compound  symmetry  system  method  remark  vacuum work function [eV]
Mo3VSe7Te  Cm  isolated sheet, 2-layer stack  rVV10  doubtful  5.57
MnAg3S4(100) surface  I-42m  thickness t = 8.4 Å  HSE06  -  6.06
Zr3Mn3Ge2Si  -  (10-10)-oriented film, ≈11-Å-thick layer with the outermost Ge substituted by Pb, indices in the ordered crystal's lattice basis  PBEsol  -  3.84
Si2Te  -  neutral antisite Si on the Te sublattice (SiTe) in a sheet, supercell size: 24 atoms  optB86b-vdW  doubtful  4.18
SrPtZn(10-10) surface  P-62m  thickness t = 6.3 Å  r2SCAN+SOC  -  2.47
MgRuIn2(110) surface  Cmcm  thickness t = 9.7 Å  PBEsol  -  3.68
FeRhSe2  P-4m2  isolated sheet, 2-layer stack  rVV10  -  4.21
MgHfPtZn(110) surface  F-43m  thickness t = 6.8 Å  PBEsol  -  4.13
Zr2MoAu(110) surface  P4/mmm  thickness t = 4.8 Å  SCAN+rVV10  -  4.05
MnAu8Cu2(110) surface  C2/m  thickness t = 7.7 Å  BEEF-vdW  -  5.00
MnFe3PtNi3(110) surface  P4mm  thickness t = 3.7 Å  HSE06  -  4.28
Y3Sb2S(11-20) surface  P-3m1  thickness t = 12.5 Å  LDA  -  3.83
TiW3(110) surface  Fm-3m  thickness t = 11.1 Å  LDA  -  4.93
Ag8Al3  C2/m  (001) surface, 10.1 Å film  MS1  -  4.14
K2VBr6  -  (111)-oriented film, thickness t ≈ 12 Å (ordered-cell indices)  PBEsol  -  5.44
Ag2CuInS4  I-4  (100) surface, 8.4 Å film  r2SCAN+D3(BJ)-ATM  -  5.37